Computed values

HSE06 run on GeS3Se3Y8 (space group R-3m) finished: DOS within ~0.4 eV of EF = 0.352 states/eV per atom
r2SCAN run on In2La4O (space group I4/mmm), neutral O vacancy (V_{O}), cell size N_atoms = 35 finished: DOS within ~0.4 eV of EF = 0.819 states/eV per atom